Computed values

Q: What does r2SCAN give for DyTaO4 (P2/c, #13) (remark: 4f moments left out)?
A: The net spin moment is 0.00 Bohr magnetons per atom.

Task: estimate the r2SCAN result for WOF4 (I4, #79).
Answer: K_0 15 GPa